Task: estimate the DFT (PBEsol) result for 8H-SiC (+3% uniaxial strain along [1-100], other dimensions held).
Answer: energy relative to the unstrained cell 13.74 meV/atom and uniaxial stress, positive in tension 13.90 GPa

Task: estimate the CHGNet 0.3.0 (machine-learned potential) result for Nb1 O6 Pb2 Ti1 (P4/mmm, No. 123) (+2% biaxial strain in the (001) plane).
Answer: energy relative to the unstrained cell 9.177 meV/atom and mean in-plane stress, positive in tension 5.523 GPa

Task: estimate the DFT (r2SCAN) result for Mg1 S1 Se4 Zn4 (I-4m2, No. 119) (+2% uniaxial strain along [001], other dimensions held).
Answer: energy relative to the unstrained cell 2.471 meV/atom and uniaxial stress, positive in tension 1.726 GPa

Task: estimate the DFT (PBEsol) result for wolframite-type ZnWO4 (+1.2% uniaxial strain along [001]).
Answer: energy relative to the unstrained cell 0.967 meV/atom and uniaxial stress, positive in tension 2.388 GPa